Computed values

BeAg2SiO4 (Pca21, no. 29)
functional: r2SCAN
electron effective mass along a: 0.43 m₀
m_e*[010]: 0.47 m₀
electron effective mass along the c axis: 0.49 m₀

HoErAc2O6 (P21/c)
functional: r2SCAN
out-of-plane (⊥ ab) electron effective mass m*: 0.35 m₀
m_e*[010]: 0.36 m₀
electron effective mass along a: 0.38 m₀

manganese zirconium sulfide (MnZrS4) (P2/m, no. 10)
functional: r2SCAN+rVV10
effective electron mass along a*: 0.70 m₀
m_e*[010]: 0.89 m₀
electron effective mass along the c axis: 8.3 m₀

Ba8Ga10O41B12 (P-1, no. 2)
functional: r2SCAN
effective electron mass at 19° to the b* axis: 0.52 m₀
conduction-band effective mass at 21° from [10−1]: 0.55 m₀
conduction-band effective mass at 9° from [101]: 0.56 m₀

KBiP2S6 (P21)
functional: r2SCAN
m_e*[010]: 2.4 m₀
conduction-band effective mass at 2° from the a axis: 6.6 m₀
conduction-band effective mass at 2° from the normal to the (001) plane: 28 m₀

C13H12FNO4 (P-1)
functional: r2SCAN+rVV10
[10−1]-direction electron mass: 1.7 m₀

C12H10O4 (P-1, no. 2)
functional: r2SCAN+rVV10
m_e* (22° from a*): 1.4 m₀
conduction-band effective mass at 11° from [101]: 2.5 m₀
effective electron mass at 2° to the b* axis: 31 m₀

Ca5Po4Se (Immm)
functional: r2SCAN+rVV10
m_e*[010]: 0.33 m₀
electron effective mass along a: 0.41 m₀
electron effective mass along the c axis: 0.55 m₀

PtZnEu2Ba2O8 (Pnma, no. 62)
functional: r2SCAN
m_e*[010]: 13 m₀

Ca6Te5Se (C2/m, no. 12)
functional: r2SCAN+rVV10
m_e*[010]: 0.38 m₀
electron effective mass perpendicular to that direction: 0.37 m₀

francium copper nickel fluoride (Fr2Cu3NiF10) (P-1, no. 2)
functional: r2SCAN+U
conduction-band effective mass at 14° from the normal to the (001) plane: 3.7 m₀
conduction-band effective mass at 12° from the a axis: 5.1 m₀
effective electron mass at 14° to the b* axis: 20 m₀

NaCa2RhO4 (Cmmm)
functional: r2SCAN
m_e*[010]: 0.73 m₀
electron effective mass along a: 0.85 m₀
electron effective mass along the c axis: 1.0 m₀